Computed values

L12 TaCo3
functional: EAM (force field)
bulk modulus B: 225 GPa

Na2Hg2AsP in P-4m2
functional: PET-OMAD-S (machine-learned potential)
bulk modulus B: 44 GPa